First-principles data

1. CeSe₂Th (I4₁/amd, no. 141): r2SCAN+rVV10 formation energy -1.93 eV per atom
2. infinite-layer SrCuO2 (P4/mmm): r²SCAN formation energy -1.93 eV per atom